Compound; Symmetry; System; Method; Remark; Result
CoNiAlSi2; P2/c; -; GGA-PBEsol; -; formation energy -0.59 eV per atom
U3RuRh2Sn3; P-6; -; BEEF-vdW; -; volume 21.5 Å³ per atom
CH6F6N3Sb; R-3m; -; DFT-LDA; -; electron effective mass 1.04 electron masses
In3S4; Cmmm; -3% strain applied along the [010] axis; GGA-PBEsol; doubtful; energy relative to the unstrained cell 7.225 meV/atom
In6Ga2N; Fm-3m; -; MACE-MPA-0 (machine-learned potential); -; volume 22.8 Å³ per atom
CaHfNb2O8; I-4m2; -; HSE06 hybrid DFT; -; calculated band gap 5.02 eV
C9H5N; P-1; pressurized to 1 GPa; HISS; -; calculated smallest direct gap 4.201 eV
La4Pt2Pd2As3P; Cm; ordered Cm structure; r2SCAN-L; doubtful: it includes the strain energy of another functional's geometry; formation energy -1.36 eV per atom